{"compound": "hydrogen interstitial (H_i) in the vicinity of the SiO2–4H-SiC(1-100) interface", "system": "2.9 Å into the 4H-SiC from interface 1, bonded to 1 C + 1 Si at charge +1, bonded to 3 Si at charge -1", "method": "HISS", "remark": "one site in one model; its depth differs with its charge; the same calculation in HSE06 missed its lab check", "effective correlation energy U for defect charge q = 0 [eV]": -1.08}
{"compound": "cubic Mo", "space_group": "Im-3m, #229", "system": "free-standing (100) nanofilm (thickness 1.73 nm), 11-layer slab at 300 K, current in the [001] direction", "method": "DFT (r2SCAN)", "remark": "not checked against measurements", "conductance per unit width in the ballistic limit [G₀/nm]": 19.5, "area-specific ballistic conductance G_bal/A [×10¹⁵ S/m²]": 0.872, "ballistic conductance per unit area relative to bulk": 0.708, "conductivity relative to bulk at the same constant relaxation time": 0.409}
{"compound": "the reaction Al(iPr-amd)* → Al* + iPr-amd* on Al/Co-terminated CoAl(110)", "system": "iPr-amd: N,N'-diisopropylacetamidinate", "method": "RPBE//rev-vdW-DF2", "remark": "the program warned about an electronic state; DFT didn't follow the whole path", "forward barrier Ea,fwd, referenced to the adsorbed reactant [eV]": 2.94}
{"compound": "MeCHO adsorbed on bare W(110)", "system": "coverage 0.88 × 10¹⁴ cm⁻², molecular state", "method": "vdW-DF2", "remark": "the same calculation in r2SCAN+rVV10 missed its lab check", "adsorption energy (negative if bound) [eV]": -1.37}
{"compound": "free-standing (111) slab of polar orthorhombic (Pca21) Hf0.5Zr0.5O2 with 5 cation layers", "system": "polar axis c, Hf and Zr in alternate planes, at -3% biaxial strain, with 1 × (OH⁻ added on the positive face and H⁺ added on the negative face) per 43 Å² cell", "method": "LDA on r2SCAN+rVV10 geometries", "remark": "not checked against measurements; sensitive to the arrangement of H", "vacuum-level shift on going from the negatively to the positively polarised face [eV]": 0.06}
{"compound": "8-cation-layer unsupported (100) slab of anatase TiO2 (space group I41/amd)", "system": "lattice relaxed parallel to the surface, original as-cut areas, both faces bare", "method": "one-shot HSE06 on r2SCAN+rVV10 orbitals and geometries", "remark": "not checked against measurements; the k-mesh can miss a band edge", "ionisation potential averaged over the two faces [eV]": 8.08}
{"compound": "a-InGaZnO4", "system": "O atom (bonded to 2 In and 2 Zn; 2.65 Å from the defect) at interstitial H (charge +1; as a hydroxyl; nearest metals Ga at 2.4 Å, Zn at 2.5 Å, Zn at 2.7 Å, Zn at 2.8 Å and Ga at 2.9 Å)", "method": "DFT (r2SCAN)", "remark": "not checked against measurements; a learned potential made the glass; includes a lasting rearrangement of the glass; without the cell's charged background, about 0.2 eV higher per unit of positive charge; with the core hole its sign may differ", "initial-state ΔBE(O 1s) vs. the O mean in the defect-free film [eV]": -0.28, "O 1s BE shift (initial state only, same atom, defective minus pristine) [eV]": -0.04}
{"compound": "isolated neutral C–Mn diatomic system", "system": "lowest state found, head-on (180° c.m. scattering), c.m. energies", "method": "scalar-relativistic PBE0", "remark": "not checked against measurements", "minimum interatomic separation R_min in a collision at 1 eV [angstrom]": 1.222, "minimum interatomic separation R_min in a collision at 3 eV [angstrom]": 1.165, "minimum interatomic separation R_min in a collision at 10 eV [angstrom]": 1.045, "minimum interatomic separation R_min in a collision at 30 eV [angstrom]": 0.889, "minimum interatomic separation R_min in a collision at 100 eV [angstrom]": 0.698, "minimum interatomic separation R_min in a collision at 300 eV [angstrom]": 0.520}
{"compound": "Al(CH3CH(CH2)CH3)2(CH3O) adsorbed on Al-terminated Al3Ta(110)", "method": "rev-vdW-DF2", "remark": "a bond is so stretched that an adsorbate may be little more than its pieces; some starts fell apart, so it may be short-lived", "shortest Al-Al bond length at the adsorbate/surface interface [angstrom]": 2.73, "nearest surface Ta distance from adsorbate Al [angstrom]": 2.76, "nearest surface Al distance from adsorbate C [angstrom]": 2.11, "nearest surface Al distance from adsorbate O [angstrom]": 1.88, "Al-C bond length of the adsorbed species [angstrom]": 1.99, "longest carbon-carbon bond length in the adsorbate [angstrom]": 1.54}
{"compound": "clean Si0.75Ge0.25(001)-2×1", "system": "reaction BH3(g) → BH2* + H* (dissociative adsorption) at the two atoms of one dimer (bare Si and bare Si), 2.41 nm² cell", "method": "r2SCAN+rVV10", "remark": "not checked against measurements; one random arrangement of the alloy", "reactant adsorption energy (negative if bound) [eV]": -2.18, "energy of the product relative to the separated reactants [eV]": -2.11}
{"compound": "electron-induced heterolytic cleavage CuCl(NH2) → Cu(NH2)⁺ + Cl⁻ in the gas phase", "method": "PBE0-D3(BJ)//ωB97X-D3(BJ)", "remark": "not checked against measurements; the double hybrid and the other functionals disagree", "thermodynamic threshold energy at 0 K [eV]": 7.98}
{"compound": "atomic N adsorbed on fluorinated rutile SnO2(110), with 4.7 terminal F and 4.7 bridging F per nm²", "system": "coverage of 0.78 × 10¹⁴ cm⁻²", "method": "RPBE-D3//r2SCAN+rVV10", "remark": "not checked against measurements; depends on the slab's thickness; at best metastable, as a reacted form is lower in r2SCAN+rVV10", "adsorption energy (negative if bound) [eV]": -0.07, "adsorption energy per half N2 molecule consumed, free N2 as reference [eV]": 4.99}
{"compound": "In-Zn-O in the amorphous phase (In:Zn at. ratio 2:1)", "system": "Zn atom (neighbours O at 1.87, 1.94 and 2.00 Å; nearest metal In at 2.96 Å; 2.36 Å from the defect) at an O vacancy holding one H (charge 0; as H on metal; the missing O was bonded to 3 In; nearest metals In at 1.7 Å, Zn at 2.4 Å, In at 2.5 Å, Zn at 2.5 Å and Zn at 3.2 Å)", "method": "DFT (r2SCAN)", "remark": "not checked against measurements; a learned potential made the glass; the structure isn't a minimum in HSE06; it may ionize in a larger cell; the isotropic part lacks core polarization; this form is never the stable one in HSE06", "isotropic HFCC of ⁶⁷Zn [MHz]": -13.5, "smallest-magnitude principal component of the zinc-67 hyperfine interaction [MHz]": -6.8, "intermediate-magnitude principal value of the ⁶⁷Zn hyperfine tensor [MHz]": -14.2, "largest-magnitude principal value of the ⁶⁷Zn hyperfine tensor [MHz]": -19.5}
{"compound": "cluster of 2 Zn atoms on the bare monoclinic HfO2(-111) surface", "system": "most stable structure located, not reacted with the substrate", "method": "HSE06+D3(BJ)//r2SCAN+rVV10", "remark": "the same calculation in r2SCAN+rVV10 missed its lab check", "average adatom–adatom binding energy per atom of the cluster, isolated-adatom reference (positive = attractive) [eV]": 0.03, "dissociation energy for loss of one atom as an isolated adatom [eV]": 0.07, "per-atom atomization energy of the supported cluster, to free atoms and the bare surface [eV]": 0.49}
{"compound": "layer-ordered lanthanum-substituted ZrO2 in the polar oIII phase (Pca2_1, 12.5 cat.% dopant filling consecutive cation planes in turn normal to a, compensated by V_O on 3.12% of the O sublattice)", "system": "shift-across path via Pbcm (O crosses the cation planes), homogeneous reversal, Zr28La4O62 cell, zero stress", "method": "r2SCAN+rVV10", "remark": "not checked against measurements; a more distorted form of the stress-free polar phase is lower; includes an atom's hop to another site", "ferroelectric switching barrier [meV per formula unit]": 170.3, "energy of the polarization-reversed state with respect to the starting state, for a fixed dopant arrangement [meV per formula unit]": 38.9, "switched charge density along c divided by two (Ps) [μC cm⁻²]": 68.9}
{"compound": "orthorhombic Ni2Si", "space_group": "Pnma, #62", "system": "free-standing (001) nanofilm (thickness 0.7 nm), atomic layers: 12, termination: Ni on Si (both surfaces), as-cut outer layer spacing: 0.64 Å, temperature: 300 K, current direction: [010], projection: atomic spheres", "method": "DFT (r2SCAN)", "layer-resolved ballistic conductance fraction (layer 1 from the top, Ni plane) [%]": 12.6, "layer-resolved ballistic conductance fraction (layer 2 from the top, Si plane) [%]": 1.9, "layer-resolved ballistic conductance fraction (layer 3 from the top, Ni plane) [%]": 12.3, "layer-resolved ballistic conductance fraction (layer 4 from the top, Ni plane) [%]": 10.5, "layer-resolved ballistic conductance fraction (layer 5 from the top, Si plane) [%]": 1.9, "layer-resolved ballistic conductance fraction (layer 6 from the top, Ni plane) [%]": 10.8}
{"compound": "the reaction CH2CCH* → CH2* + CHC* on Si-terminated IrSi(011) (axes b < a < c)", "method": "harmonic transition-state theory on rev-vdW-DF2", "remark": "this method missed its lab check on barriers", "lg(k_fwd/s⁻¹) at 200 °C": -0.7, "lg(k_fwd/s⁻¹) at 300 °C": 1.8, "lg(k_fwd/s⁻¹) at 400 °C": 3.5, "log10 of the backward rate constant in site⁻¹ s⁻¹ at 300 °C and unit coverages": 5.1}
{"compound": "solution-phase oxidation by HO2⁻ of the Si–Si linkage in SiH2(OH)–Si(SiH3)3 (a cluster mimicking silicon, with water as solvent)", "system": "explicit solvation by 3 extra waters, 1 molar etchant, oxidation in more than one elementary step", "method": "ωB97M-V/C-PCM//B3LYP-D4", "remark": "this method missed its lab check", "Δ‡G at 25 °C (greatest increase from the reactants or any preceding local minimum) [kJ mol⁻¹]": 30.9, "log10 of the per-bond transition state theory rate in s⁻¹ at 25 °C in 1 M etchant": 7.4}
{"compound": "gaseous In(C5Me5)Me", "system": "name: methyl(pentamethylcyclopentadienyl)indium", "method": "binary-encounter-Bethe (BEB) theory on Hartree-Fock orbitals with an ωB97M-V threshold", "remark": "not checked against measurements", "total ionization cross section at an incident electron energy of 50 eV [Å²]": 30.1, "total ionization cross section at an incident electron energy of 70 eV [Å²]": 31.6, "total ionization cross section at an incident electron energy of 100 eV [Å²]": 30.7, "total ionization cross section at an incident electron energy of 200 eV [Å²]": 24.3, "total ionization cross section at an incident electron energy of 500 eV [Å²]": 14.3, "total ionization cross section at an incident electron energy of 1000 eV [Å²]": 8.69}
{"compound": "amorphous SiO2 film surface with an areal OH density of 4.1/nm²", "system": "RuO4 adsorbed on a full inhibitor layer of octylphosphonic acid (bound by OctPO3H2 + OH* → PC8H18O3* + H2O; 4.1 per nm²), less one molecule per cell,, supercell area of 1.45 nm²", "method": "transition-state theory on optB88-vdW//r2SCAN+rVV10", "remark": "not checked against measurements; one patch of a glass that a learned potential made; the reference layer relaxed to a lower form; the slab has a lower form; with estimated vibrations", "kB T² d ln k_des/dT for molecular desorption at 250 °C [eV]": 0.48, "150 °C rate constant for desorption as the intact molecule, as log10(k/s⁻¹)": 9.7, "250 °C rate constant for desorption as the intact molecule, as log10(k/s⁻¹)": 10.8, "350 °C rate constant for desorption as the intact molecule, as log10(k/s⁻¹)": 11.5}
{"compound": "amorphous In-Ga-Zn-O (In:Ga:Zn = 4:1:1)", "system": "O atom (bonded to 2 In and 2 Zn; 2.91 Å from the defect) at interstitial H (charge -1; as a hydroxyl; nearest metals Zn at 2.3 Å, Ga at 2.5 Å, In at 2.5 Å, Zn at 2.7 Å and Ga at 2.8 Å)", "method": "DFT (r2SCAN)", "remark": "not checked against measurements; a learned potential made the glass; it may ionize in a larger cell; metals trap two of the electrons, and in HSE06 such forms are almost never as stable as charge +1; without the cell's charged background, about 0.2 eV higher per unit of positive charge; with the core hole its sign may differ", "initial-state ΔBE(O 1s) vs. the O mean in the defect-free film [eV]": 0.03, "O 1s BE shift (initial state only, same atom, defective minus pristine) [eV]": -0.46}
{"compound": "amorphous In-Ga-Zn-O (In:Ga:Zn = 3:1:2)", "system": "O atom (neighbours Ga at 1.90 Å (which has 5 O), In at 2.04 Å (5 O), In at 2.20 Å (6 O)), sample 2, generated by quenching, no defect introduced", "method": "LAK ΔSCF on r2SCAN geometries", "remark": "not checked against measurements; a learned potential made the glass", "ΔBE(O 1s) relative to the O mean in the defect-free film [eV]": -0.15}
{"compound": "isolated neutral Cr–Cr atom pair", "system": "screened-to-unscreened ratio of the internuclear potential, for the lowest state found", "method": "scalar-relativistic r2SCAN", "remark": "not checked against measurements", "screening function of the repulsive pair potential at 0.5 Å": 0.0632, "screening function of the repulsive pair potential at 0.6 Å": 0.0381, "screening function of the repulsive pair potential at 0.7 Å": 0.0232, "screening function of the repulsive pair potential at 0.8 Å": 0.0145, "screening function of the repulsive pair potential at 0.9 Å": 0.00918, "screening function of the repulsive pair potential at 1 Å": 0.00571}
{"compound": "beta-Ga2O3", "space_group": "C2/m", "system": "S on O's site next to a vacancy of O, charge +2, on the O site with 4 Ga at 1.87 to 2.07 Å and the O site with 3 Ga at 1.84 to 1.94 Å", "method": "DFT (r2SCAN)", "remark": "such values missed their lab check, which had only other elements", "Ga 2p BE shift vs. defect-free bulk in the initial-state approximation (single atom 3.4 Å from the defect centre, higher-valued of 2 environments at this distance) [eV]": 1.07}